Calculated properties

* clean TiN(100), tricarbonyl(cycloheptatriene)molybdenum adsorbed on a full inhibitor layer of trimethoxy(propyl)silane (bound by Si(nPr)(OMe)3 → SiC5H13O2* + CH3O*; 1.7 per nm²), surface cell area 1.78 nm²: transition-state theory on optB88-vdW//r2SCAN+rVV10 (remark: not checked against measurements; with estimated vibrations) Arrhenius desorption activation energy of the intact molecule at 250 °C 1.02 eV, log10 of the first-order rate constant for molecular desorption in s⁻¹ at 150 °C 8.0, log10 of the first-order rate constant for molecular desorption in s⁻¹ at 250 °C 10.3, log10 of the first-order rate constant for molecular desorption in s⁻¹ at 350 °C 11.9
* bare amorphous HfO2, tetrakis(dimethylamido)hafnium adsorbed on a full inhibitor layer of (dimethylamino)trimethylsilane (bound by SiMe3(NMe2) → SiC3H9* + C2H6N*; 0.8 per nm²), 1.19 nm² cell: r2SCAN+rVV10 (remark: not checked against measurements; one patch of a glass that a learned potential made) ΔE_ads for the molecularly adsorbed state (negative = stable) -2.08 eV
* SiOCH, modeled as methylated amorphous SiO2 with 2.8 Si-CH3 and 1.4 OH per nm², TiI4 adsorbed on a full inhibitor layer of (dimethylamino)trimethylsilane (bound by SiMe3(NMe2) + H* → SiC3H9* + C2H7N; 0.7 per nm²), 1.45 nm² supercell, gas pressure 10 Pa: transition-state theory on optB88-vdW//r2SCAN+rVV10 (remark: not checked against measurements; one patch of a glass that a learned potential made; the slab may have a lower form; with estimated vibrations) log10 θeq of the intact molecule at 400 °C, neglecting reactions -8.3
* bare W(110), reaction [C2H5O]* + MoO2Cl2 → Cl* + [C2H5O]MoO2Cl* at a full inhibitor layer of ethanol (bound by EtOH → C2H5O* + ½ H2; 6.7 per nm²), less one molecule per cell,, 1.48 nm² cell, gas at 10 Pa: transition-state theory on r2SCAN+rVV10 (remark: not checked against measurements; from a constrained structure, not a true saddle; other bonds change too; the adsorbed precursor is ionized, so this holds only at about one per cell; the reference layer relaxed to a lower form; the top may be a constrained point on the way into the layer; with estimated vibrations) log10(net TOF / s⁻¹) at 250 °C, without competing reactions 4.2, log10(net TOF / s⁻¹) at 400 °C, without competing reactions 3.6, log10(net TOF / s⁻¹) at 550 °C, without competing reactions 3.0
* Ru(0001) (clean surface), reaction [C4H10O3P]H* + HfCl4 → [C4H10O3P]HfCl3* + HCl at a full inhibitor layer of butylphosphonic acid (bound by BuPO3H2 → PC4H10O3* + ½ H2; 5.7 per nm²), less one molecule per cell,, surface cell area 1.57 nm²: r2SCAN+rVV10 (remark: not checked against measurements; a higher saddle may lie on the way; the reference layer relaxed to a lower form; the top may be a constrained point on the way into the layer) ETS relative to the separated reactants 0.44 eV